First-principles data

r²SCAN molecular dynamics predicts that the recoil ejection of H from the surface of β-Si3N4(0001) with 6.0 NH2 and 6.0 NH per nm², after adding 1.3 HF per nm² (kick along the outward normal to the H atom and not to its ligands, which has 1 H-F bond to the surface or its ligands and lies 1.54 Å below the highest atom, 1.50 nm² cell at 0 K) (remark: not checked against measurements) has an estimated asymptotic outward kinetic energy of H for an initial recoil energy of 7.174 eV of 0.48 eV and an estimated asymptotic outward kinetic energy of H for an initial recoil energy of 7.888 eV of 1.57 eV.
r²SCAN molecular dynamics gives the recoil ejection of H from the surface of slab of Si0.5Ge0.5(100)-(2×1) with one H at each end of every surface dimer (H atom 0.08 Å below the topmost atom, with 1 H-Si bond to the surface, recoil along the outward surface normal, 1.22 nm² cell, 0 K) (remark: not checked against measurements) an estimated asymptotic outward kinetic energy of H for an initial recoil energy of 3.707 eV of 0.09 eV and an estimated asymptotic outward kinetic energy of H for an initial recoil energy of 5.213 eV of 1.65 eV.